With DFT-PBEsol, we obtain for La2GaSn in Amm2, No. 38 a Voigt-Reuss-Hill Poisson ratio ν_VRH of 0.290, a longitudinal wave velocity of the polycrystalline aggregate of 3.755 km/s, a transverse acoustic velocity v_T in polycrystalline form of 2.043 km/s and a Debye temperature from elastic constants of 220.8 K.
With DFT-PBEsol, we obtain for PtS2 in Fd-3m, No. 227 a Voigt-Reuss-Hill Poisson ratio ν_VRH of 0.289, a longitudinal wave velocity of the polycrystalline aggregate of 3.591 km/s, a transverse acoustic velocity v_T in polycrystalline form of 1.956 km/s and a Debye temperature from elastic constants of 237.0 K.
With DFT-PBEsol, we obtain for Rb2CaCdF6 in Fm-3m, No. 225 a Voigt-Reuss-Hill Poisson ratio ν_VRH of 0.306, a longitudinal wave velocity of the polycrystalline aggregate of 4.657 km/s, a transverse acoustic velocity v_T in polycrystalline form of 2.463 km/s and a Debye temperature from elastic constants of 316.9 K.
Calculations on W6RhNi in Pm-3, No. 200 with DFT-PBEsol yield a Voigt-Reuss-Hill Poisson ratio ν_VRH of 0.325, a longitudinal wave velocity of the polycrystalline aggregate of 5.153 km/s, a transverse acoustic velocity v_T in polycrystalline form of 2.622 km/s and a Debye temperature from elastic constants of 355.9 K.
With DFT-HSE06, we obtain for W3Rh in Pm-3n a Voigt-Reuss-Hill Poisson ratio ν_VRH of 0.308, a longitudinal wave velocity of the polycrystalline aggregate of 5.343 km/s, a transverse acoustic velocity v_T in polycrystalline form of 2.813 km/s and a Debye temperature from elastic constants of 377.4 K.
Calculations on MgCdIn4O8 in F-43m, No. 216 with DFT-PBEsol yield a Voigt-Reuss-Hill Poisson ratio ν_VRH of 0.338, a longitudinal wave velocity of the polycrystalline aggregate of 5.697 km/s, a transverse acoustic velocity v_T in polycrystalline form of 2.819 km/s and a Debye temperature from elastic constants of 397.0 K.
With DFT-PBEsol, we obtain for Zn3Si in Cmmm a Voigt-Reuss-Hill Poisson ratio ν_VRH of 0.401, a longitudinal wave velocity of the polycrystalline aggregate of 4.239 km/s, a transverse acoustic velocity v_T in polycrystalline form of 1.721 km/s and a Debye temperature from elastic constants of 238.4 K.
Calculations on VCu3 in Fm-3m with DFT-PBEsol yield a Voigt-Reuss-Hill Poisson ratio ν_VRH of 0.352.
With DFT-PBEsol, we obtain for TiNi2 in Fd-3m, No. 227 a Voigt-Reuss-Hill Poisson ratio ν_VRH of 0.291, a longitudinal wave velocity of the polycrystalline aggregate of 6.676 km/s, a transverse acoustic velocity v_T in polycrystalline form of 3.623 km/s and a Debye temperature from elastic constants of 524.5 K.
Calculations on ScNbCr4 in F-43m, No. 216 with DFT-HSE06 yield a Voigt-Reuss-Hill Poisson ratio ν_VRH of 0.361, a longitudinal wave velocity of the polycrystalline aggregate of 6.637 km/s, a transverse acoustic velocity v_T in polycrystalline form of 3.091 km/s and a Debye temperature from elastic constants of 431.4 K.
With DFT-r2SCAN, we obtain for rocksalt SrS in Fm-3m, No. 225 a Voigt-Reuss-Hill Poisson ratio ν_VRH of 0.226, a longitudinal wave velocity of the polycrystalline aggregate of 5.257 km/s, a transverse acoustic velocity v_T in polycrystalline form of 3.127 km/s and a Debye temperature from elastic constants of 340.9 K.
With DFT-PBEsol, we obtain for MgLu3C in Pm-3m, No. 221 a Voigt-Reuss-Hill Poisson ratio ν_VRH of 0.274, a longitudinal wave velocity of the polycrystalline aggregate of 3.921 km/s, a transverse acoustic velocity v_T in polycrystalline form of 2.189 km/s and a Debye temperature from elastic constants of 259.1 K.
With DFT-r2SCAN, we obtain for Cu3PSe4 in P-43m, No. 215 a Voigt-Reuss-Hill Poisson ratio ν_VRH of 0.336, a longitudinal wave velocity of the polycrystalline aggregate of 4.416 km/s, a transverse acoustic velocity v_T in polycrystalline form of 2.197 km/s and a Debye temperature from elastic constants of 268.1 K.
Calculations on Ir2RhAg in Pmm2 with DFT-PBEsol yield a Voigt-Reuss-Hill Poisson ratio ν_VRH of 0.294, a longitudinal wave velocity of the polycrystalline aggregate of 5.017 km/s, a transverse acoustic velocity v_T in polycrystalline form of 2.710 km/s and a Debye temperature from elastic constants of 369.5 K.
Calculations on AgCuAl2 in Pmm2, No. 25 with DFT-PBEsol yield a Voigt-Reuss-Hill Poisson ratio ν_VRH of 0.328, a longitudinal wave velocity of the polycrystalline aggregate of 5.245 km/s, a transverse acoustic velocity v_T in polycrystalline form of 2.655 km/s and a Debye temperature from elastic constants of 362.4 K.
Calculations on ullmannite-type IrSbS with DFT-PBEsol yield a Voigt-Reuss-Hill Poisson ratio ν_VRH of 0.254, a longitudinal wave velocity of the polycrystalline aggregate of 5.243 km/s, a transverse acoustic velocity v_T in polycrystalline form of 3.010 km/s and a Debye temperature from elastic constants of 378.1 K.